First-principles data

## ReF6 adsorbed on hydroxylated α-Al2O3(0001), with 15.3 bridging OH per nm², coverage 0.73 per nm², intact
r2SCAN+rVV10 results
remark: a bond of the surface opens
shortest bond from adsorbate Re to surface O: 1.87 Å
shortest hydrogen bond (O-H···F, from the surface's H to the acceptor): 1.46 Å
largest change in Re-F bond length on adsorption: 0.152 Å